Simulation summary

Calculations on Al3Hf2Ta2 (No. 191) with DFT (r2SCAN) yield a shear modulus of 104 GPa and a Young's modulus of 253 GPa. With r2SCANh, we obtain for Ba15SrZr12Ti4O48 (Cm) a formation energy of -3.56 eV per atom.